Computed values

r²SCANh gives V<sub>2</sub>F<sub>9</sub> (vanadium fluoride) [P1, #1] a net spin moment of 0.09 μ_B/atom. r²SCAN+U predicts that PbCrSiO5 [P-1] has a net spin moment of 0.25 μ_B/atom. r²SCAN+rVV10 predicts that Na<sub>4</sub>CrO<sub>2</sub>F<sub>3</sub> [P2<sub>1</sub>/m, #11] has a net spin moment of 0.00 μ_B/atom. r²SCAN+U gives KCrUO<sub>6</sub> (potassium chromium uranium oxide) [P2<sub>1</sub>/c, #14] a net spin moment of 0.00 μ_B/atom. DFT (r2SCAN) gives TiSi (titanium silicide) [P4/mmm, #123] a net spin moment of 0.00 μ_B/atom. r²SCAN+rVV10 gives Ba<sub>2</sub>PdZn<sub>3</sub>As<sub>4</sub> (barium palladium zinc arsenide) [P-4m2, #115] a net spin moment of 0.00 μ_B/atom. DFT (PBE) gives Cu7S8 [R-3m] a net spin moment of 0.00 μ_B/atom. DFT (r2SCAN) gives Mn<sub>4</sub>Fe<sub>4</sub>Co<sub>7</sub>Si<sub>5</sub> (manganese iron cobalt silicide) [P1, #1] a net spin moment of 1.15 μ_B/atom. DFT (r2SCAN) predicts that NaMgF<sub>3</sub> (sodium magnesium fluoride) [P4/mbm, #127] has a net spin moment of 0.00 μ_B/atom. r²SCAN+D4 gives (SCl2F)(BF4) [Cm] a net spin moment of 0.00 μ_B/atom. DFT (r2SCAN) predicts that Fe<sub>3</sub>ZnGe<sub>2</sub> (iron zinc germanide) [P6/mmm, #191] has a net spin moment of 0.00 μ_B/atom. DFT (r2SCAN) predicts that intermetallic Co<sub>5</sub>Pt [R32, #155] has a net spin moment of 1.60 μ_B/atom. r²SCAN+U predicts that PbTiF<sub>6</sub> (lead titanium fluoride) [Fm-3m, #225] has a net spin moment of 0.00 μ_B/atom. DFT (PBE) predicts that Ca<sub>7</sub>Ge (calcium germanide) [Cmcm, #63] has a net spin moment of 0.00 μ_B/atom. r²SCAN+rVV10 predicts that Tl<sub>2</sub>Cd<sub>3</sub>Te<sub>4</sub> (thallium cadmium telluride) [P4<sub>2</sub>/nnm, #134] has a net spin moment of 0.00 μ_B/atom. r²SCAN+rVV10 gives HgIn<sub>2</sub>SeS<sub>3</sub> [P1, #1] a net spin moment of 0.00 μ_B/atom.